Computed values

Within PET-OMat-S (machine-learned potential), NiSnBi2O8 [C2/m] is found to have a minimum optical phonon frequency ω_min at the Γ point (imaginary modes negative) of -115.7 cm^-1.
CoNiSi4 [C2/m] (+3% uniaxial strain along [001]) was studied in revPBE, where its calculated VBM–CBM gap equals 0.0 eV.
Measurements on LiAl (Fd-3m) at ambient pressure find a melting point of 718 °C, or 991 K. Within r2SCAN, beta-LiAl [Fd-3m] (at 12 GPa) is found to have a density of states within about 0.2 eV of the Fermi energy of 0.114 states/eV per atom and a melting point of 1415 K.
the indium gallium aluminum nitride In₃Ga₂AlN₆ [Cm] was studied in r2SCAN, where its calculated VBM–CBM gap equals 1.1 eV.